Computed values

| Compound | Symmetry | System | Functional | Remark | Result | experiment |
|---|---|---|---|---|---|---|
| ZrSn2S6 | #148 | - | r2SCAN+rVV10+SOC | - | directionally averaged hole effective mass (harmonic mean) 0.711 m_0 | - |
| Sr4TaVN2O6 | #38 | - | PBEsol | doubtful | directionally averaged hole effective mass (harmonic mean) 1.019 m_0 | - |
| Mg4SiGe3P2As6 | #1 | +0.75% uniaxial strain parallel to [001] | r2SCAN | - | directionally averaged hole effective mass (harmonic mean) 0.248 m_0; total energy per atom referenced to zero strain 0.299 meV atom⁻¹; applied uniaxial stress (σ > 0 for tension) 0.561 GPa | - |
| CaIn2BaCl6 | #146 | constrained to the CaIn2PbCl6 lattice | r2SCAN | doubtful: two programs disagree under PBEsol | directionally averaged hole effective mass (harmonic mean) 3.882 m_0 | - |
| MnC18N5H16O4 | #2 | [001] axis strained by +4.5%, remaining dimensions unchanged | mBEEF | doubtful | directionally averaged hole effective mass (harmonic mean) 1.461 m_0 | - |
| Ca4BiS2Cl | I4/mmm | - | PBEsol | - | directionally averaged hole effective mass (harmonic mean) 0.346 m_0; G_Hill 29.31 GPa; Young's modulus E in the Hill approximation 72.45 GPa; C11 106.5 GPa; C12 16.63 GPa | - |
| Li2HgSnS2Se2 | #42 | - | r2SCAN | doubtful | directionally averaged hole effective mass (harmonic mean) 0.509 m_0 | - |
| C2H6S6 | #14 | - | rVV10 | - | directionally averaged hole effective mass (harmonic mean) 2.928 m_0 | - |
| MgLa2ZrO6 | #148 | biaxial ε∥ = +1.5%, (0001) plane | r2SCAN+rVV10 | - | directionally averaged hole effective mass (harmonic mean) 1.126 m_0; total energy per atom referenced to zero strain 6.128 meV atom⁻¹; direction-averaged in-plane stress σip (positive for tension) 5.200 GPa | - |
| SiC | #156 | - | optB88-vdW | - | directionally averaged hole effective mass (harmonic mean) 0.579 m_0 | SiC (α, P63mc): hole mass 1 m_e (weighted average) |
| MgZn6Se5Te2 | R3m | +1.6% biaxial strain in the (0001) plane | PBEsol | doubtful: the gap is so narrow that the bands may be inverted | directionally averaged hole effective mass (harmonic mean) 0.293 m_0 | - |
| InGaPAs | #25 | +1.6% (001) biaxial strain, out-of-plane dimension fixed | r2SCAN | - | directionally averaged hole effective mass (harmonic mean) 0.112 m_0; total energy per atom referenced to zero strain 5.611 meV atom⁻¹; direction-averaged in-plane stress σip (positive for tension) 2.326 GPa | - |
| Zn3SeTe2 | #21 | biaxial ε∥ = +1.5%, (001) plane | GLLB-SC | - | directionally averaged hole effective mass (harmonic mean) 0.230 m_0 | - |
| Nb2MoO8 | #35 | under an applied pressure of 7.5 GPa | GLLB-SC | - | directionally averaged hole effective mass (harmonic mean) 2.486 m_0 | - |
| CuV2O6 | P-1 | -1% uniaxial strain along [001] | HISS | doubtful | directionally averaged hole effective mass (harmonic mean) 2.735 m_0 | - |
| POF | #4 | - | rVV10 | doubtful | directionally averaged hole effective mass (harmonic mean) 1.164 m_0 | - |